Calculated properties

BaZrO3 perovskite (2 Nb_Zr + 1 Ba vacancy per 8 f.u.), lowest-energy configuration found, zero stress, SG R-3m, pseudocubic a ≤ b ≤ c, single-domain, 0 K, strain held fixed by r2SCAN+rVV10 with PBEsol's Born charges and ε∞ (remark: this method missed its lab check) -> min. principal dielectric constant (static) 72.4, middle principal value of the diagonalised static permittivity tensor 72.4, max. principal static k-value 86.7
clean (10-10)-oriented AlN surface, C atom (bonded to H, 2 C and Ru; one of 5 alike) of adsorbed RuCp2 (with a ligand detached from its metal), at a coverage of 1.08/nm² by r2SCAN ΔSCF on r2SCAN+rVV10 geometries (remark: not checked against measurements; partly dissociated, with a bond stretched by over 18%) -> core-level C 1s binding-energy shift (relative to C bonded to H, 2 C and Ru in gaseous RuCp2) 0.68 eV, initial-state part of the C 1s shift (relative to C bonded to H, 2 C and Ru in gaseous RuCp2) 1.91 eV, final-state (screening) part of the C 1s shift (relative to C bonded to H, 2 C and Ru in gaseous RuCp2) -1.23 eV
subsurface interstitial Si under the Pt(111) surface, 2.1 Si atoms/nm², most stable site up to 2.15 Å deep by rev-vdW-DF2 (remark: this method missed its lab check on pure metals; metastable, as a structure with a displaced host atom lies lower) -> absorption energy (Si taken from solid Si, negative if exothermic) -1.25 eV, energy relative to the adsorbed state Si* 0.40 eV
Si0.5Ge0.5(100)-(2×1), with one Cl on each dimer atom, surface Cl atom (bonded to Si of the adsorbate; 2.4 Å above the adsorbate-free surface's top heavy atom) beside reacted trisilylamine (split into ClH8NSi3 (with Cl from the slab, with no bond to the surface) and H (on Ge)), coverage 0.82 per nm² by PBEsol ΔSCF on r2SCAN+rVV10 geometries (remark: its lab check passed, but had no case like this; one random arrangement of the alloy; other products may be lower) -> Cl 2p3/2 binding energy (referenced to the vacuum level of the adsorbate-free surface, calibrated to one measured line) 204.94 eV
interstitial hydrogen near the interface between Al2O3 and Ge(001), 0.7 Å into the amorphous Al2O3 from interface 1, the upper (001) face of Ge against Al2O3, bonded to 1 O at charge +1, bonded to 1 O at charge -1 by TASK (remark: one site in one model; includes a wider rearrangement of the stack; the H stays a proton, with its electrons on the stack's own atoms; its depth differs with its charge; the same calculation in HSE06 missed its lab check) -> effective correlation energy U_eff at charge state 0 -3.20 eV
gas-phase ligand exchange Zr(N(CH3)2)4 + SiH2Cl2 → Zr(N(CH3)2)3Cl + SiH2ClN(CH3)2 by transition-state theory with Eckart tunneling on PBE0-D3(BJ)//ωB97X-D3(BJ) (remark: not checked against measurements; overstated, as the saddle lies below the reactants) -> log10 k at 100 °C (high-pressure limit, k in cm³ molecule⁻¹ s⁻¹) -12.1, log10 k at 200 °C (high-pressure limit, k in cm³ molecule⁻¹ s⁻¹) -13.0, log10 k at 300 °C (high-pressure limit, k in cm³ molecule⁻¹ s⁻¹) -13.6, log10 k at 400 °C (high-pressure limit, k in cm³ molecule⁻¹ s⁻¹) -13.9
cubic GaSb (gallium antimonide) (F-43m), recoiling Sb atom, PKA coordinated by 4 Ga, 144-atom supercell, 0 K, recoil direction [0.32 -0.48 1], 26° from the direction to a bonded neighbor, impact parameter 1.2 Å with the Ga atom 2.4 Å ahead, single trajectory, PKA energy 11.9 eV by DFT-r2SCAN (remark: not checked against measurements) -> total formation energy of the relaxed residual defects 4.07 eV
H/Si(100)-(2×1) at 1 ML coverage (one H on each dimerized Si), band of the bend of CH bonded to two C (mixed with the C-C stretch of CH bonded to two C; the 2nd highest in wavenumber of 9 such; one mode per cell) at the reacting site after the step Si-H* + SiPh(OMe)3 → Si-SiPh(OMe)2* + MeOH, in-plane cell area of 1.2 nm² by rev-vdW-DF2 (remark: the product may have lower forms) -> harmonic vibrational frequency 1419 cm-1
gas-phase ligand exchange between Ta(CH3)2F3 and Al(CH3)3 to form Ta(CH3)3F2 and Al(CH3)2F by CCSD(T)//ωB97X-D3(BJ) (remark: not checked against measurements) -> ΔH of reaction at 298 K -19.1 kJ mol⁻¹
NH4⁺-assisted cleavage by F⁻ of the Ge–Si bond in a GeH3-SiH3 cluster representing SiGe in water, 3 extra explicit H2O, [preassociated etchant] = 1 M, direct route, no adduct by PBE0-D3(BJ)/SMD//B3LYP-D4 (remark: this method missed its lab check; rough, as its top isn't a saddle; ωB97M-V's barriers for Ge and SiGe are far above those from measured etch rates) -> free energy of activation ΔG_act (25 °C, max. rise from reactants or any prior minimum) 167.7 kJ mol⁻¹, base-10 logarithm of the per-bond Eyring rate in s⁻¹ at 25 °C and a pre-associated etchant concentration of 1 mol L⁻¹ -16.6
reaction Co(iPr-amd)2(g) + 8 O3(g) → Co(s) + 12 CO2(g) + 4 HCN(g) + 15 H2(g), iPr-amd: N,N'-diisopropylacetamidinate by ωB97M-V with measured sublimation enthalpies (remark: this method missed its lab check) -> enthalpy of reaction at 298 K -55.41 eV
a-In–Ga–Zn–O with cation ratio In:Ga:Zn = 1:3:6, Ga atom (bonded to 4 O; 2.59 Å from the defect) at interstitial H (charge +1; as a hydroxyl; nearest metals Zn at 2.4 Å, Zn at 2.4 Å, Zn at 2.5 Å, Ga at 2.6 Å and Zn at 2.6 Å) by DFT-r2SCAN (remark: such values missed their lab check; a learned potential made the glass; the sign means little, as η is near 1) -> ⁷¹Ga quadrupole coupling constant (C_Q) 10.6 MHz, η (EFG) 0.96
the reactant complex of the gas-phase abstraction Cu(acac)2 + NH2 → Cu(CH3C(O)CHC(CH2)O)(acac) + NH3, triplet; acac: acetylacetonate by r2SCAN-D4//ωB97X-D3(BJ) (remark: not checked against measurements) -> enthalpy relative to the separated reactants at 298 K -16.6 kJ mol⁻¹
Ga2O3 with an amorphous structure, O atom (bonded to 3 Ga; 2.96 Å from the defect) at an O vacancy holding one H (charge -1; as H on metal; the missing O was bonded to 3 Ga; nearest metals Ga at 1.5 Å, Ga at 1.7 Å, Ga at 2.0 Å, Ga at 3.1 Å and Ga at 3.3 Å) by DFT-r2SCAN (remark: such values missed their lab check; a learned potential made the glass; metals trap two of the electrons) -> ¹⁷O quadrupolar coupling constant C_Q 3.88 MHz, η (EFG) 0.64
clean (100)-oriented MgO surface, surface Mg atom (bonded to 5 O, and to Si of the adsorbate; 0.1 Å above the adsorbate-free surface's top heavy atom) beside the adsorbed product of the step Si2Cl6 → SiCl3* + SiCl3* (SiCl3 = trichlorosilyl), at a coverage of 0.71/nm² by HSE06 ΔSCF on r2SCAN+rVV10 geometries (remark: its lab check passed, but had no case like this; the product may have lower forms) -> Mg 2p3/2 relative binding energy (substrate line set to zero) 0.63 eV
a single Mn adatom on monolayer MoS2 under 1.5% of biaxial tension by r2SCAN+rVV10 (remark: this method missed its lab check on metal adatoms; may depend on the cell and k-mesh; functionals disagree on its spin) -> adatom binding energy relative to the free atom (negative = bound) -1.233 eV
Mo substituting for Al at the Σ5 (310)[001] symmetric tilt grain boundary in CsCl-type IrAl, substituting for Al 1.3 Å from the boundary plane, one solute atom per 0.85 nm² by DFT-r2SCAN (remark: not checked against measurements) -> segregation energy from substitutional solution in the IrAl bulk (negative when the solute is bound) -0.84 eV
HCHO(ad) → HCO(ad) + H(ad) on EtCp/Rh(111) (EtCp precoverage 1.9 × 10¹⁴ cm⁻²), in-plane cell area 1.57 nm² by RPBE//rev-vdW-DF2 (remark: any barrier to entering the layer is left out) -> transition-state level on the energy profile, with the gas-phase reactant as zero 0.07 eV
beta-N4Si3, point defect Sr_{Si}, defect charge -2, off-center Sr resembling an interstitial next to a vacancy, scattering by free carriers excluded, 1e20 defects per cm³, mean over crystal directions by PBEsol (partly with r2SCAN force constants) + T-matrix and Boltzmann transport (remark: the same calculation in r2SCAN missed its lab check on dopants that give free carriers; the defect's scattering is probably a little low; this method makes the pure crystal's conductivity far too high) -> additional thermal resistivity at 300 K 13 m K/kW
a-In–Ga–Zn–O with cation ratio In:Ga:Zn = 3:2:1, Zn atom (bonded to 4 O; 3.36 Å from the defect) at interstitial H (charge +1; as a hydroxyl; nearest metals Ga at 2.2 Å, Ga at 2.4 Å, Zn at 2.5 Å, In at 3.0 Å and In at 3.0 Å) by LAK on r2SCAN geometries (remark: such values missed their lab check; a learned potential made the glass) -> ⁶⁷Zn quadrupole coupling constant (C_Q) -20.6 MHz
tetragonal InAlP2 (indium aluminum phosphide) (P-4m2), point defect Ti_{i}, μ_i = μ_i(pure element) for every species by DFT-HSE06 (remark: a lower state may be missing; a hybrid suits this metal reservoir poorly; not checked against measurements) -> defect formation energy at mid-gap 1.29 eV, most stable charge state with the Fermi level at midgap 1 e, defect formation energy ΔH_D,q (q = +3, E_F = E_V) -1.32 eV, defect formation energy ΔH_D,q (q = +2, E_F = E_V) -0.73 eV, defect formation energy ΔH_D,q (q = +1, E_F = E_V) 0.16 eV, defect formation energy ΔH_D,q (q = 0, E_F = E_V) 2.38 eV
trigonal Ta2C (tantalum carbide) (P-3m1), dissolved Na, chemical potentials bounded by the elemental phases or spontaneous vacancy formation, competing compounds not considered by PBEsol on r2SCAN geometries (remark: the same calculation in r2SCAN missed its lab check) -> Ta-rich equilibrium activation enthalpy of diffusion via V_Ta, with its most stable site as the zero of energy 8.35 eV, activation energy for Ta-vacancy-mediated diffusion at equilibrium under C-rich conditions, referenced to the most stable site 7.35 eV
Si-C bond cleavage of the SiF3-CH2F cluster by molecular HF in aqueous solution (pristine or plasma-exposed low-k film model), microsolvated by 3 extra waters, 1 mol/L etchant, associative route by LC-ωPBE-D3(BJ)/SMD//B3LYP-D4 (remark: this method missed its lab check) -> Gibbs free energy of activation ΔG‡ at 25 °C for the greatest climb from the reactants or any previously reached minimum (whether or not on the path) 130.4 kJ mol⁻¹, log10 of the Eyring rate constant per bond (s⁻¹) at 25 °C and 1 M etchant -10.0
amorphous-phase GeS2, reaction S-S + NH3 → S-NH2 + H-S of one molecule with one S-S bond, at one 2.06 Å bond picked as typical, with the attacked S bonded to 2 S, and the leaving S to 1 S and 1 Ge at an angle of 96° to the bond, with the molecule beside it, before it reacts by r2SCAN+rVV10 (remark: a learned potential made the glass) -> Bader charge on the attacked S atom 0.02 e, q_Bader(leaving S) -0.34 e, Bader charge of the molecule-derived N -1.23 e, Bader effective charge of the H atom that undergoes transfer 0.44 e
initially bare Cu(111), then modified (added O: 9.1 per nm²), recoil ejection of CuO from the surface, kick along the outward normal to the group CuO as a whole with ligands that it shared with its neighbours, which has 6 Cu-Cu, 1 Cu-O and 2 O-Cu bonds to the surface and whose Cu lies 0.75 Å below the highest atom, 0.66 nm² cell at 0 K by r2SCAN molecular dynamics (remark: not checked against measurements; may be off, as the trajectory didn't conserve energy well) -> estimated outward kinetic energy of the ejected CuO after a recoil of 11.09 eV 1.08 eV
bixbyite O3Y2, point defect Al_{Y}, charge -1, C1 but nearly C2 symmetry, atom: the defect's Al, with 4 O as neighbours by DFT-r2SCAN -> ω_E (stiffest axis, all other atoms clamped) 440 cm-1, ν̃_E (intermediate-stiffness axis, all other atoms fixed) 415 cm-1, lowest principal Einstein frequency of the atom with the rest of the lattice held fixed 392 cm-1
extra Sc atom in OSG (SiCOH) with a methyl group on every Si, charge +1, Fermi level at the gap centre, ⟨lowest-energy site⟩ averaged over the simulation cells by r2SCAN+rVV10 on r2SCAN geometries (remark: not checked against measurements; the glass is a bond-switching model) -> solution energy with respect to elemental bulk Sc -0.42 eV, solution energy with a gas-phase Sc atom as reference -4.62 eV
a-In–Ga–Zn–O with cation ratio In:Ga:Zn = 1:1:2, O atom (bonded to 1 In, 1 Ga and 2 Zn; 3.85 Å from the defect) at an O vacancy with one H 3.4 Å away (charge -1; as H on metal; the missing O was bonded to 1 Ga and 3 Zn; the metals nearest to the vacant site are Zn at 1.5 Å, Ga at 1.6 Å, Zn at 2.8 Å, Zn at 3.3 Å and Zn at 3.4 Å) by HSE06 on r2SCAN geometries (remark: such values missed their lab check; a learned potential made the glass; metals trap two of the electrons, and in HSE06 such forms are almost never as stable as charge +1) -> ¹⁷O quadrupolar coupling constant C_Q -3.48 MHz
WN (Pm-3m), Mg on W's site by DFT-r2SCAN -> Bader charge on Mg 1.69 e, atomic magnetic moment of magnesium 0 Bohr magnetons, Ω_rel 0.3 Å^3, d_min(Mg-N) 2.09 Å
reaction 1/2 [NiCl2]2(g) + 5 SiH2Cl2(g) → NiSi(s) + 4 SiHCl3(g) + 3 H2(g) by RPBE//rev-vdW-DF2 (remark: this method missed its lab check, putting depositions too far uphill) -> electronic reaction energy ΔE_r -3.01 eV, Gibbs reaction energy at 200 °C, all gases at 1 bar each -3.42 eV, Gibbs reaction energy at 300 °C, all gases at 1 bar each -3.48 eV, Gibbs reaction energy at 400 °C, all gases at 1 bar each -3.56 eV
aqueous oxidation of the Si-P bond of Si(OH)3-PH2 (a cluster model of phosphorus-doped silicon) by peracetic acid, 3 more waters included explicitly, 1 mol dm⁻³ etchant, oxidation proceeds stepwise by ωB97M-V/C-PCM//B3LYP-D4 (remark: this method missed its lab check) -> ΔG of the reactant complex vs. separated reactants (25 °C) 24.7 kJ mol⁻¹, Gibbs energy of the first transition state relative to the separated reactants (P-O forms, O-O breaks and H transfer, 25 °C) 89.6 kJ/mol, Gibbs energy of the first intermediate relative to the separated reactants (with the bond whole after the oxidant has split, 25 °C) -312.0 kJ/mol, relative free energy of TS2 at 25 °C (Si-O bond formation, separated reactants taken as zero) -283.4 kJ mol⁻¹, Gibbs energy of the second intermediate relative to the separated reactants (adduct after the oxidant has split, 25 °C) -295.6 kJ/mol, product-complex free energy at 25 °C, referenced to the free reactants -409.7 kJ mol⁻¹
Sc(Me-amd)3 adsorbed on Al/Sc-terminated Al3Sc(111) precovered with 3.4 C2H5 per nm², 2.03 nm² cell, Me-amd: N,N'-dimethylacetamidinate by rev-vdW-DF2 -> shortest adsorbate-to-substrate Sc–Al bond distance 2.96 Å, shortest Sc-Sc bond length at the adsorbate/surface interface 3.47 Å, shortest adsorbate-to-substrate N–Sc bond distance 2.28 Å, shortest adsorbate-to-substrate N–Al bond distance 2.05 Å, r_max(Sc–N), adsorbate-internal bonds 2.44 Å, r_max(C–N), adsorbate-internal bonds 1.47 Å